alpha-GeS, point defect Bi_Ge, 1/16 substitution
functional: MS1
remark: doubtful: it includes the strain energy of another functional's geometry
substitution energy: 0.94 eV